Simulation summary

crystal	space group	case	theory	result
HfRh3	Pm-3m	-2.4% biaxial strain in the (001) plane	PBEsol	resistivity–mean free path product in the basal plane 6.764 10⁻¹⁶ Ω m²; ρλ figure of merit for c-axis transport 7.534 10⁻¹⁶ Ω m²; total energy per atom referenced to zero strain 20.58 meV per atom; avg. in-plane stress (+ = tension) -9.589 GPa
AlCo2Mo	P4/mmm	with the lattice vectors of NbCo2Al	PBEsol	resistivity–mean free path product in the basal plane 11.02 10⁻¹⁶ Ω m²; ρλ figure of merit for c-axis transport 12.88 10⁻¹⁶ Ω m²
C11b PdTi2	-	biaxial ε∥ = +1.5%, (001) plane	r²SCAN	resistivity–mean free path product in the basal plane 10.04 10⁻¹⁶ Ω m²; ρλ figure of merit for c-axis transport 16.24 10⁻¹⁶ Ω m²; total energy per atom referenced to zero strain 4.363 meV per atom; avg. in-plane stress (+ = tension) 2.967 GPa
RhAl (rhodium aluminide)	P63/mmc	-	r²SCAN	resistivity–mean free path product in the basal plane 8.931 10⁻¹⁶ Ω m²; ρλ figure of merit for c-axis transport 5.716 10⁻¹⁶ Ω m²; Poisson's ratio from the Hill-averaged bulk and shear moduli 0.328; longitudinal sound velocity vl (polycrystalline) 6.086 km/s; shear sound speed (polycrystalline) 3.080 km/s; Debye temperature from elastic constants 427.9 K
D022 hafnium trialuminide	I4/mmm	-	PBEsol	resistivity–mean free path product in the basal plane 14.88 10⁻¹⁶ Ω m²; ρλ figure of merit for c-axis transport 15.72 10⁻¹⁶ Ω m²
WC-type molybdenum monophosphide	-	6 GPa	PBE	resistivity–mean free path product in the basal plane 12.37 10⁻¹⁶ Ω m²; ρλ figure of merit for c-axis transport 8.870 10⁻¹⁶ Ω m²
TiNbMoC2	R3m	-	PBEsol	resistivity–mean free path product in the basal plane 14.65 10⁻¹⁶ Ω m²; ρλ figure of merit for c-axis transport 14.67 10⁻¹⁶ Ω m²; Poisson's ratio from the Hill-averaged bulk and shear moduli 0.261; longitudinal sound velocity vl (polycrystalline) 7.676 km/s; shear sound speed (polycrystalline) 4.362 km/s; Debye temperature from elastic constants 632.3 K
L12 Pt3Sc	-	ε_[001] = +1.5%, uniaxial	PBEsol	resistivity–mean free path product in the basal plane 10.05 10⁻¹⁶ Ω m²; ρλ figure of merit for c-axis transport 10.39 10⁻¹⁶ Ω m²; total energy per atom referenced to zero strain 2.381 meV per atom; tension-positive uniaxial stress 3.178 GPa
gamma-TiAl	P4/mmm	-	LDA	resistivity–mean free path product in the basal plane 7.627 10⁻¹⁶ Ω m²; ρλ figure of merit for c-axis transport 10.31 10⁻¹⁶ Ω m²
B2 cobalt monoaluminide	Pm-3m	biaxial ε∥ = +0.8%, (001) plane	r²SCAN	resistivity–mean free path product in the basal plane 18.39 10⁻¹⁶ Ω m²; ρλ figure of merit for c-axis transport 21.24 10⁻¹⁶ Ω m²; total energy per atom referenced to zero strain 1.749 meV per atom; avg. in-plane stress (+ = tension) 3.006 GPa
δ-tungsten mononitride	P-6m2	-	PBEsol	resistivity–mean free path product in the basal plane 5.393 10⁻¹⁶ Ω m²; ρλ figure of merit for c-axis transport 4.810 10⁻¹⁶ Ω m²
rock-salt NbC	Fm-3m	+3% biaxial strain in the (001) plane, other dimensions held	PBEsol	resistivity–mean free path product in the basal plane 7.410 10⁻¹⁶ Ω m²; ρλ figure of merit for c-axis transport 7.241 10⁻¹⁶ Ω m²; total energy per atom referenced to zero strain 47.17 meV per atom; avg. in-plane stress (+ = tension) 20.95 GPa
Pd	Fm-3m	+0.75% biaxial strain in the (001) plane	PBE	resistivity–mean free path product in the basal plane 4.063 10⁻¹⁶ Ω m²; ρλ figure of merit for c-axis transport 4.088 10⁻¹⁶ Ω m²
MoTiC	P3m1	-	PBEsol	resistivity–mean free path product in the basal plane 19.19 10⁻¹⁶ Ω m²; ρλ figure of merit for c-axis transport 17.64 10⁻¹⁶ Ω m²
PdTe2 (palladium ditelluride)	P-3m1	-	r²SCAN	resistivity–mean free path product in the basal plane 13.72 10⁻¹⁶ Ω m²; ρλ figure of merit for c-axis transport 15.36 10⁻¹⁶ Ω m²
α-calcium metal	-	biaxial ε∥ = -3%, (001) plane	LDA	resistivity–mean free path product in the basal plane 13.11 10⁻¹⁶ Ω m²; ρλ figure of merit for c-axis transport 13.54 10⁻¹⁶ Ω m²